Calculated properties

With PBEsol on r²SCAN geometries, we obtain for vacancy-assisted yttrium migration in vanadium aluminum carbide V2AlC (space group P63/mmc, No. 194) (occupying the Al lattice site, associated with a missing Al atom) (remark: not checked against measurements; an upper bound; activation energies built on it missed their lab check) a barrier to migration parallel to the (001) plane of 0.60 eV and a peak energy of the highest impurity–vacancy exchange step, measured from the most strongly bound impurity–vacancy pair of 0.01 eV.
Calculations on O_i migration along the (113) twin boundary of C54-phase TiSi2 (with a the shortest axis and c the longest) with PBEsol (remark: not checked against measurements) yield a migration barrier E_m, [1-10] direction of 1.72 eV, a migration activation energy in-plane, at right angles to [1-10] of 1.72 eV, an excess migration barrier over bulk for the easiest direction of 1.36 eV and a migration barrier in the easiest direction minus the bulk's, plus the segregation energy of -0.69 eV.
With optB86b-vdW on r²SCAN geometries, we obtain for vacancy-assisted sodium migration in Ti3SiC2 (space group P63/mmc, No. 194) (occupying the Si lattice site, associated with a missing Si atom) (remark: not checked against measurements; activation energies built on it missed their lab check) a barrier to migration parallel to the (001) plane of 0.88 eV and a peak energy of the highest impurity–vacancy exchange step, measured from the most strongly bound impurity–vacancy pair of 0.70 eV.
Calculations on Ir migration by the interstitial mechanism in RhSi (space group Pnma) (axes b < a < c) with r²SCAN (remark: not checked against measurements) yield an activation energy for migration in the [010] direction of 1.31 eV, a migration barrier in all three dimensions of 2.37 eV, a transition-state solution energy of Ir, highest saddle, vs. elemental bulk Ir of 4.19 eV, a true interstitial energy above the ground-state configuration on a host lattice site of 0.30 eV and a diffusion barrier between interstitial sites, excluding paths that rest on a host atom's site of 1.87 eV.
With optB86b-vdW on r²SCAN geometries, we obtain for vacancy-assisted germanium migration in niobium carbide NbC (space group Fm-3m, No. 225) (occupying the C lattice site, associated with a missing C atom) (remark: not checked against measurements; activation energies built on it missed their lab check) a migration barrier in all three dimensions of 3.24 eV and a peak energy of the highest impurity–vacancy exchange step, measured from the most strongly bound impurity–vacancy pair of 3.24 eV.
Calculations on vacancy-assisted tin migration in titanium silicide TiSi (space group Pnma, No. 62) (substituting for Si, with an Si vacancy partner, cell setting b < c < a) with r²SCAN (remark: not checked against measurements; activation energies built on it missed their lab check) yield an activation energy for migration in the [100] direction of 3.67 eV, an upper-bound activation energy for migration in three dimensions of 3.89 eV and a peak energy of the highest impurity–vacancy exchange step, measured from the most strongly bound impurity–vacancy pair of 2.96 eV.
With optB86b-vdW on r²SCAN geometries, we obtain for interstitial lithium (Li_i) diffusion in tungsten carbide W2C (space group P-31m, No. 162) (remark: not checked against measurements) a barrier to migration parallel to the (001) plane of 1.79 eV, a migration barrier in all three dimensions of 2.02 eV and a transition-state solution energy of Li, highest saddle, vs. elemental bulk Li of 4.41 eV.
With PBEsol on r²SCAN geometries, we obtain for vacancy-assisted tin migration in molybdenum carbide MoC (space group P-6m2, No. 187) (occupying the C lattice site, associated with a missing C atom) (remark: not checked against measurements; an upper bound; activation energies built on it missed their lab check) a barrier to migration parallel to the (001) plane of 2.79 eV, an upper-bound activation energy for migration in three dimensions of 4.87 eV and a peak energy of the highest impurity–vacancy exchange step, measured from the most strongly bound impurity–vacancy pair of 2.77 eV.
With optB86b-vdW on r²SCAN geometries, we obtain for vacancy-assisted rhenium migration in intermetallic NiAl (space group Pm-3m, No. 221) (occupying the Ni lattice site, associated with a missing Ni atom) (remark: not checked against measurements; activation energies built on it missed their lab check) a migration barrier in all three dimensions of 3.40 eV and a peak energy of the highest impurity–vacancy exchange step, measured from the most strongly bound impurity–vacancy pair of 3.40 eV.
Calculations on Ge migration by the interstitial mechanism in Ta4N5 (space group I4/m) with r²SCAN (remark: not checked against measurements; a lower path may be missing) yield an activation energy for migration in the [001] direction of 3.61 eV, an upper-bound activation energy for migration in three dimensions of 4.35 eV and a transition-state solution energy of Ge, highest saddle, vs. elemental bulk Ge of 8.64 eV.
Calculations on interstitial chromium (Cr_i) diffusion in zirconium boride ZrB2 (space group P6/mmm, No. 191) with PBEsol on r²SCAN geometries (remark: not checked against measurements) yield a migration barrier in all three dimensions of 0.88 eV, a true interstitial energy above the ground-state configuration on a host lattice site of 0.04 eV and a diffusion barrier between interstitial sites, excluding paths that rest on a host atom's site of 0.83 eV.
With rev-vdW-DF2, we obtain for diffusion of the interstitial N in bulk Al3Sc (remark: the same calculation in r2SCAN missed its lab check) an activation energy for migration of 0.96 eV.